Calculated properties

Crystal & Case & Theory & Remark & Result \\
\hline
Mo(110)-(2×1) with 0.5 ML of O in threefold hollow sites & C atom (in C5HF6O2; bonded to O and 2 C; one of 2 alike) of reacted hexafluoroacetylacetone (enol) (split into C5HF6O2 (on Mo) and H (on O)), coverage 0.89 per nm² & RPBE ΔSCF on r²SCAN+rVV10 geometries & not checked against measurements; other products may be lower & core-level C 1s binding-energy shift (relative to C bonded to O and 2 C in gaseous Hhfac, 1.31, 1.36 and 1.52 Å from its heavy neighbours, after adding the adsorbate-free surface's work function) -4.40 eV \\
Si(100)-(2×1), with one OH and one H on each dimer, and every OH on the same side of the row & C atom (in a molecule with no bond to the surface; bonded to 3 H and C) of intact adsorbed acetic acid, coverage 0.85 per nm² & PBEsol ΔSCF on r²SCAN+rVV10 geometries & not checked against measurements; at best metastable, as a reacted form is lower & core-level C 1s binding-energy shift (relative to C bonded to 3 H and C in gaseous AcOH) -1.43 eV \\
α-cristobalite SiO$_{2}$(101) with 4.9 Q³ silanols/nm² & C atom (bonded to 2 H, and to O and Si of the surface) of intact adsorbed CH2, coverage 0.61 per nm² & r²SCAN ΔSCF on r²SCAN+rVV10 geometries & not checked against measurements; at best metastable, as a reacted form is lower & core-level C 1s binding-energy shift (relative to C bonded to 4 H in gaseous CH4) 0.48 eV; initial-state part of the C 1s shift (relative to C bonded to 4 H in gaseous CH4) 2.19 eV; final-state (screening) part of the C 1s shift (relative to C bonded to 4 H in gaseous CH4) -1.71 eV \\
surface-hydroxylated (0001) α-Al$_{2}$O$_{3}$ (areal density of bridging OH = 15.3 nm⁻²) & C atom (in C4H10AlO; bonded to H, O and 2 C) of the adsorbed product of the step O-H* + AlMe2(OiPr) → O-AlMe(OiPr)* + CH4, coverage 0.73 per nm² & PBEsol ΔSCF on r²SCAN+rVV10 geometries & not checked against measurements; the product may have lower forms & core-level C 1s binding-energy shift (relative to C bonded to H, O and 2 C in gaseous AlMe2(OiPr)) -1.45 eV \\
bare RuAl (110) substrate & C atom (bonded to 2 H, C and Ga, and to Ru of the surface) of intact adsorbed GaEt3, coverage 1.00 per nm² & RPBE ΔSCF on r²SCAN+rVV10 geometries & not checked against measurements; partly dissociated, with a bond stretched by over 18%; at best metastable, as a reacted form is lower & core-level C 1s binding-energy shift (relative to C bonded to 2 H, C and Ga in gaseous GaEt3, after adding the adsorbate-free surface's work function) -1.25 eV \\
bare Ir(111) slab & C atom (in C9H15Pt; bonded to H, 2 C and Pt, and to Ir of the surface; one of 2 alike) of the adsorbed product of the step Pt(MeCp)Me3 → C9H15Pt* + H* (Pt(MeCp)Me3 dissociates at a C-H bond of the ring's methyl), coverage 0.98 per nm² & PBEsol ΔSCF on r²SCAN+rVV10 geometries & not checked against measurements; the product may have lower forms & core-level C 1s binding-energy shift (relative to C bonded to H, 2 C and Pt in gaseous Pt(MeCp)Me3, 1.43, 1.43 and 2.33 Å from its heavy neighbours, after adding the adsorbate-free surface's work function) 0.28 eV \\
Ru(0001), with a quarter layer of O in hcp hollows (2×2) & C atom (bonded to H and 2 C, and to Ru of the surface; C-C 1.42 to 1.51 Å, C-surface Ru 2.17 Å) of intact adsorbed thiophene, coverage 0.99 per nm² & r²SCAN ΔSCF on r²SCAN+rVV10 geometries & not checked against measurements; partly dissociated, with a bond stretched by over 18%; a bond of the surface opens & core-level C 1s binding-energy shift (relative to C bonded to H and 2 C in gaseous thiophene, after adding the adsorbate-free surface's work function) -1.40 eV; initial-state part of the C 1s shift (relative to C bonded to H and 2 C in gaseous thiophene, after adding the adsorbate-free surface's work function) 1.56 eV; final-state (screening) part of the C 1s shift (relative to C bonded to H and 2 C in gaseous thiophene, after adding the adsorbate-free surface's work function) -2.96 eV \\
fluorinated monoclinic HfO2(-111), with 18.3 F per nm² & C atom (in C2H6, which has no bond to the surface; bonded to 3 H and C; one of 2 alike) of reacted AlMe3 (split into CH3Al (on F) and C2H6 (with no bond to the surface)), coverage 0.76 per nm² & r²SCAN ΔSCF on r²SCAN+rVV10 geometries & not checked against measurements; the surface is metastable, as it has a lower form; other products may be lower & core-level C 1s binding-energy shift (relative to C bonded to 3 H and Al in gaseous AlMe3) 1.31 eV; initial-state part of the C 1s shift (relative to C bonded to 3 H and Al in gaseous AlMe3) 1.87 eV; final-state (screening) part of the C 1s shift (relative to C bonded to 3 H and Al in gaseous AlMe3) -0.56 eV \\
bare amorphous InGaZnO$_{4}$ substrate & C atom (in C4H10In; bonded to 3 H and C; one of 2 alike) of reacted InEt3 (split into C4H10In (on O) and C2H5 (on In)), coverage 0.86 per nm² & r²SCAN ΔSCF on r²SCAN+rVV10 geometries & not checked against measurements; one small patch, and a learned potential made the glass; other products may be lower & core-level C 1s binding-energy shift (relative to C bonded to 3 H and C in gaseous InEt3) 0.34 eV; initial-state part of the C 1s shift (relative to C bonded to 3 H and C in gaseous InEt3) 1.23 eV; final-state (screening) part of the C 1s shift (relative to C bonded to 3 H and C in gaseous InEt3) -0.89 eV \\
bare W(110) slab & C atom (in C8H24N4Ta; bonded to 3 H and N; C-N 1.46 Å) of reacted Ta(NMe2)5 (split into C8H24N4Ta (on W) and C2H6N (on W)), coverage 0.88 per nm² & r²SCAN ΔSCF on r²SCAN+rVV10 geometries & not checked against measurements; other products may be lower & core-level C 1s binding-energy shift (relative to C bonded to 3 H and N in gaseous Ta(NMe2)5, after adding the adsorbate-free surface's work function) -0.10 eV; initial-state part of the C 1s shift (relative to C bonded to 3 H and N in gaseous Ta(NMe2)5, after adding the adsorbate-free surface's work function) 2.61 eV; final-state (screening) part of the C 1s shift (relative to C bonded to 3 H and N in gaseous Ta(NMe2)5, after adding the adsorbate-free surface's work function) -2.71 eV \\
bare AlN(10-10) & C atom (bonded to 3 H and N; one of 2 alike) of intact adsorbed HNMe2, coverage 1.08 per nm² & HSE06 ΔSCF on r²SCAN+rVV10 geometries & not checked against measurements & core-level C 1s binding-energy shift (relative to C bonded to 3 H and N in gaseous HNMe2) 0.09 eV \\
4H-SiC/SiO$_{2}$ heterostructure formed on the polar faces (model no. 4) & C atom (bonded to 1 H at 1.09 Å and 3 C at 1.64 Å; 0.9 Å into the 4H-SiC from the interface at the Si face (0001) of 4H-SiC) in a stack & HSE06 ΔSCF & atoms' shifts narrowly missed their lab check; one small model of the interface & core-level C 1s binding-energy shift (relative to the mean line inside the 4H-SiC) 2.77 eV \\